Computed values

| Formula | Symmetry | Functional | Rigidity modulus [GPa] | Tensile modulus [GPa] |
|---|---|---|---|---|
| orthorhombic Co5Pt4 | Cmcm | r2SCAN | 79 | 214 |
| orthorhombic NiCu8Sn3 | Cmcm | r2SCAN | 44 | 118 |